First-principles data

Compound & Space group & Method & Bulk modulus B [GPa] & lab value \\
\hline
Cu4Br3Cl & P-43m, No. 215 & GFN1-xTB (tight binding) & 53 & - \\
Ru-Ni-Al compound RuNiAl6 & P-6m2, No. 187 & PET-OMat-S (machine-learned potential) & 125 & - \\
Bi2Cl5F & I4/mmm, No. 139 & DFT (PBEsol) & 40 & - \\
In2CTe & R3m & DFT (PBE) & 45 & - \\
In3Al2P2As3 & R3m & SevenNet-l3i5+D3(BJ) (machine-learned potential) & 63 & - \\
Pt3SiGe & Cmcm, No. 63 & MACE-MPA-0 (machine-learned potential) & 182 & - \\
WMoGe2Si2 & C2/m & PET-MAD-S 1.6 (machine-learned potential) & 185 & - \\
manganese zinc selenide (MnZnSe2) & P-3m1, No. 164 & DFT (PBEsol) & 70 & Zn0.5Mn0.5Se (alloy): bulk modulus 55 GPa (ultrasonic) \\
Li-Ag-Pb-Bi compound Li4Ag2PbBi & R3m, No. 160 & PET-OMAD-S (machine-learned potential) & 44 & - \\
SnGeS2Se2 & Pm & PBE+D3(BJ) & 38 & - \\
chalcopyrite CuAlSe2 & I-42d & DFT (PBE) & 64 & bulk modulus 84 GPa (chalcopyrite) \\
ZrTa4C5 & Immm & PET-OMAD-S (machine-learned potential) & 288 & - \\